Computed values

Li5NBr2 (space group Immm)
functional: DFT-r2SCAN
calculated energy band gap: 2.82 eV